{"formula": "orthorhombic Mo3O12Rh2", "sg": "#60", "xc": "r2SCAN", "formation energy from the elements [eV atom⁻¹]": -1.72}
{"formula": "rhombohedral B4HfNb", "sg": "#166", "xc": "r2SCAN", "formation energy from the elements [eV atom⁻¹]": -0.87}
{"formula": "orthorhombic Au2PdRb2", "sg": "#64", "xc": "r²SCAN+rVV10", "formation energy from the elements [eV atom⁻¹]": -0.23}
{"formula": "tetragonal Al3Au2Pb", "sg": "#129", "xc": "r2SCAN", "formation energy from the elements [eV atom⁻¹]": -0.35}